Compound & System & Theory & Remark & Energy barrier for the surface reaction from the adsorbed initial state [eV] \\
\hline
reaction Ru(PhEt)(chd)* → Ru(cyclo[CH2CHCHCHCHCH])(PhEt)* + H* on Ru(0001) precovered with 5.0 O per nm² & 1.59 nm² cell, PhEt: ethylbenzene, chd: 1,3-cyclohexadiene & RPBE//rev-vdW-DF2 & the reactant is unbound in this method, so this means little & 1.01 \\
Mo(CO)2(NO)* dissociation into Mo(CO)2* and NO* on Mo(321) & - & RPBE//rev-vdW-DF2 & the saddle has no imaginary mode on a rigid slab & 0.50 \\